PET-MAD, on structures that it relaxed and DFT didn't run on anatase-type zirconia [#141], (1 0 1) facet (remark: on (101), O next to Zr, H to O and Zr) finished: dissociation barrier of adsorbed H₂O (MLIP, on MLIP-relaxed structures) = 0.36 eV, transition-state energy for H₂O dissociation (MLIP energies and geometries) = -0.49 eV